Calculated properties

Crystal & Symmetry & Method & Electron effective mass [m_e] \\
\hline
sodium magnesium arsenide (NaMg4As3) & R-3m, No. 166 & DFT-r2SCAN & 0.25 \\
Al2Ga2GeO8 & C2/m, No. 12 & DFT-r2SCAN & 0.37 \\